First-principles data

At the r²SCAN level, magnesium at the coincidence-lattice interface of iridium (111) with the oxygen-terminated (0001) face of α-quartz SiO2 (minimum-energy site, areal solute density 1/0.83 nm⁻², commensurate 13:4 surface cells, θ = 13.9°, ε(SiO2) = -0.4%, -0.4%) (remark: an idealized interface, with no sites tried inside the SiO2; the partner has distorted; a lower, rearranged form isn't counted) shows a shortest Mg-O distance from the solute of 1.92 Å, a shortest Mg-Si distance from the solute of 2.65 Å, a Bader charge of the Mg solute of 1.76 e and a Voronoi cell volume of the Mg solute of 13.0 Å^3.